## the reaction Ru(dmpd)2* → Ru(CH3C(CH2)CHC(CH2)CH2)(dmpd)* + H* on Ru(10-15) precovered with 1.2 dmpd per nm², 1.69 nm² cell, dmpd: 2,4-dimethylpentadienyl
optB88-vdW//rev-vdW-DF2 results
remark: the same calculation in rev-vdW-DF2 missed its lab check on clean surfaces' barriers; an adsorbed state may be short-lived
activation barrier relative to the adsorbed reactant: 0.40 eV

## reaction Ir(cod)(Cp)* → Ir(cod)* + (Cp)* on Ir(211) precovered with 7.7 O per nm², 1.82 nm² cell, cod: 1,5-cyclooctadiene
r²SCAN+rVV10//rev-vdW-DF2 results
remark: the same calculation in rev-vdW-DF2 missed its lab check on clean surfaces' barriers; DFT didn't follow the whole path
activation barrier relative to the adsorbed reactant: 0.93 eV

## reaction Ru(C6H6)(chd)* → Ru(chd)* + C6H6* on Al-terminated RuAl(100) precovered with 1.9 CH3CH(CH2)CH3 per nm², 1.61 nm² cell, chd: 1,3-cyclohexadiene
rev-vdW-DF2 results
remark: this method missed its lab check on clean surfaces' barriers; only an estimate, as no saddle converged
activation barrier relative to the adsorbed reactant: 1.36 eV
saddle-point energy with respect to the gaseous reactant: 0.58 eV

## elementary step AlH(CH3)Cl* + * → Al(CH3)Cl* + H* on Ni2Al3(10-11) with Al termination
RPBE//rev-vdW-DF2 results
activation barrier relative to the adsorbed reactant: 0.43 eV
saddle-point energy with respect to the gaseous reactant: -1.30 eV